Calculations on an O atom (bonded to 1 In and 3 Zn; 3.11 Å from the defect) at an O vacancy holding two H (charge +2; as one H on metal and a hydroxyl; the missing O was bonded to 1 Ga and 2 Zn; nearest metals Ga at 1.8 Å, Zn at 2.5 Å, Zn at 2.8 Å, In at 3.1 Å and Ga at 3.7 Å) in low-density a-InGaZnO₄ model with ρ = 4.75 g·cm⁻³ with r2SCAN meta-GGA (remark: not checked against measurements; a learned potential made the glass; without the cell's charged background, about 0.2 eV higher per unit of positive charge; with the core hole its sign may differ) yield an initial-state O 1s core-level shift (CLS) from the mean O binding energy in the defect-free film of 0.67 eV and a ΔEB(O 1s, initial state) with respect to the same site in the defect-free cell of 0.64 eV.